First-principles data

1. monoclinic Ga2O3, defect pair of Li substituting for Ga and H at an interstitial site: HSE06 hybrid DFT (remark: the host may rearrange around Li_Ga–H_i(+2)) (2+/+) charge transition level above the VBM 0.62 eV, (2+/+) charge transition level below the CBM 3.56 eV
2. SrSnTeO6 [P312], Sb on Te's site, in the growth that favours it most: r2SCAN with HSE06 band edges (remark: further charges may be stable) formation energy ΔE_f with the Fermi level at the center of the bandgap 1.23 eV
3. SrGe7P12 [R-3], (10-11) surface, ending in Sr over Ge, from the bulk band edges: HSE06 hybrid DFT electron affinity (EA) 2.38 eV
4. trigonal BaCa2MgSi2O8 [P-3, no. 147], F substituting for O, 2d position, fractional coordinates 1/3, 2/3, 0.01, growth conditions that best promote this defect: r2SCAN with HSE06 band edges charge-state +1 formation energy (E_F at the VB maximum) -3.12 eV, charge-state 0 formation energy (E_F at the VB maximum) 2.82 eV, charge-state -1 formation energy (E_F at the VB maximum) 7.72 eV
5. tetragonal HfSiO4 [I41/amd, no. 141], defect pair of a vacancy on the O sublattice and a vacancy on the Si sublattice: PBE0 (remark: v_O–v_Si can rearrange into a lower defect) (2−/3−) charge transition level above the VBM 6.52 eV
6. Ni2Zn3Si [Fd-3m], neutral Ni vacancy, Ni-rich: r2SCAN meta-GGA E_form 1.38 eV
7. monoclinic HfO2 [P21/c], Ba on Hf's site next to a vacancy of O: r2SCAN meta-GGA E(d = 3.57 Å) − E(nearest pair) for q = 0 (lowest found) 1.90 eV, E(d = 3.73 Å) − E(nearest pair) for q = 0 (lowest found) 2.51 eV, E(d = 3.92 Å) − E(nearest pair) for q = 0 (lowest found) 2.08 eV, E(d = 4.28 Å) − E(nearest pair) for q = 0 (lowest found) 2.38 eV, E(d = 4.52 Å) − E(nearest pair) for q = 0 (lowest found) 2.32 eV, E(d = 4.77 Å) − E(nearest pair) for q = 0 (lowest found) 2.11 eV
8. Sc4AsTe4 [C2/m], (31-2) surface, ending in Sc over Sc2AsTe4: r2SCAN+rVV10 work function φ 4.08 eV
9. BaMnO(BO3) [Pnma], (100) surface, ending in half a plane of O over B, from the bulk band edges: HSE06 hybrid DFT VBM depth below vacuum 6.39 eV
10. HgCdO2 [C2/m], N on O's site: HSE06 hybrid DFT (remark: The perfect crystal gains by a distortion that a defect or a carrier set off in another calculation, so it is probably unstable at 0 K, and these numbers are for the undistorted form) (+/0) charge transition level above the VBM 0.63 eV, (+/0) charge transition level below the CBM 1.35 eV, (0/−) charge transition level above the VBM 1.58 eV, (0/−) charge transition level below the CBM 0.40 eV
11. orthorhombic TiSn3O8(011) [Immm, no. 71], top layer 2 O, then TiSn, from the bulk band edges: r2SCAN meta-GGA VBM depth below vacuum 7.99 eV
12. ZnV2O6 [Pbcn], neutral Zn vacancy, Zn-rich: r2SCAN meta-GGA ΔM_net 0.0 μB
13. TaVO5 [Pnma], (101) surface, ending in O over 2 O and V, from the bulk band edges: r2SCAN meta-GGA electron affinity (EA) 6.97 eV
14. zinc-blende AlAs [F-43m], Be on Al's site next to C on As's site: r2SCAN meta-GGA E(d = 4.71 Å) − E(nearest pair) for q = -2 (lowest found) -0.45 eV
15. triclinic K2Mn(SO4)2·2H2O(103) [P-1, no. 2], top layer O4H, then OH: r2SCAN+U E − E_VBM of occupied surface states 0.29 eV, energy of the lowest unoccupied surface state below the CBM 0.24 eV, azimuthally averaged tensile surface stress 0.5 N/m
16. hexagonal LaMg4Cu(10-10) [P-62m, no. 189], top layer Mg, then Mg and Mg: r2SCAN meta-GGA work function φ 3.44 eV
17. B0.933Ga0.067P [P63mc, no. 186], random solid solution: HSE06 hybrid DFT computed band-gap energy 1.73 eV
18. hexagonal La2O3, vacancy-assisted diffusion of substitutional Mg on La sites, q = -4: CCSD(T) embedded in RPA+ (remark: The guest and the vacancy have formal charges of one sign, so they may repel, and be kept together only by the definition; In earlier runs, with structures that HSE06 relaxed itself, its barrier was 1.38 eV, so r2SCAN's may not suit this or the later methods; this method missed its lab check) barrier height for (0 0 1) in-plane migration 1.57 eV
19. cubic Y2O3 [Ia-3], Ca on Y's site next to Zr on Y's site: r2SCAN meta-GGA binding energy for (Ca_Y–Zr_Y)⁰ formed from Ca_Y⁻ + Zr_Y⁺ (positive if bound) 0.37 eV, binding energy for (Ca_Y–Zr_Y)⁻ formed from Ca_Y⁻ + Zr_Y⁰ (positive if bound) 0.07 eV, binding energy for (Ca_Y–Zr_Y)²⁻ formed from Ca_Y⁻ + Zr_Y⁻ (positive if bound) -0.16 eV
20. rhombohedral Co3InSnS2 [R-3m, no. 166], N substituting for S: r2SCAN with HSE06 band edges number of singly occupied orbitals in the +1 charge state 0.00, number of singly occupied orbitals in the 0 charge state 1, number of singly occupied orbitals in the -1 charge state 0.00
21. hexagonal YInO3(10-10) [P63cm, no. 185], top layer O, then YInO, O and YInO3: r2SCAN meta-GGA azimuthally averaged tensile surface stress 0.8 N/m
22. C6H4Cl2CuN2S [P21/m], (010) surface, ending in Cl over Cu, from the bulk band edges: HSE06 hybrid DFT VBM depth below vacuum 7.32 eV
23. tetragonal BaAg2GeS4(100) [I-42m, no. 121], top layer 2 S, then BaAg2Ge, from the bulk band edges: HSE06 hybrid DFT electron affinity (EA) 3.89 eV
24. hexagonal ZnTiO3, Al substituting for Ti, in the growth regime where the defect forms most readily: r2SCAN with HSE06 band edges charge-state +1 formation energy (E_F at the VB maximum) 1.40 eV, charge-state 0 formation energy (E_F at the VB maximum) 2.18 eV, charge-state -1 formation energy (E_F at the VB maximum) 3.01 eV
25. B8 BaO, neutral vacancy on the Ba sublattice, Ba-rich: r2SCAN meta-GGA E_form 6.92 eV
26. triclinic Yb2(C2O4)(HPO3)2·4H2O(100) [P-1, no. 2], top layer OH (out of OH2), then H (out of OH2) and O: r2SCAN meta-GGA E − E_VBM of occupied surface states 0.27 eV, azimuthally averaged tensile surface stress 0.6 N/m
27. trigonal Mg2ZnO3 [P-3m1, no. 164], Al substituting for Mg: DD-RSH-CAM (+/0) charge transition level above the VBM 6.69 eV, (+/0) charge transition level below the CBM 0.03 eV
28. orthorhombic Ta2S(100) [Pbcm, no. 57], top layer 2 S, then Ta: r2SCAN meta-GGA specific surface energy 1.02 J/m²
29. triclinic NaTbP2S6(011) [P-1, no. 2], top layer S, then Na: r2SCAN meta-GGA (remark: 4f levels left out) azimuthally averaged tensile surface stress 0.2 N/m
30. rock-salt MgO, defect pair of a vacancy on the O sublattice and H at an interstitial site: PBE0 (remark: the atom fills the vacancy; at or just beyond a band edge in HSE06) (+/−) charge transition level above the VBM 6.92 eV, (+/−) charge transition level below the CBM 0.36 eV
31. cubic MnPd2As(100) [Fm-3m, no. 225], top layer a half layer of MnAs, then 2 Pd: r2SCAN meta-GGA work function φ 4.52 eV
32. RbBaScSi3O9 [P21/c], P on Si's site, site 4e at 0.37 0.74 0.06: HSE06 hybrid DFT (+/−) charge transition level above the VBM 5.30 eV, (+/−) charge transition level below the CBM 1.20 eV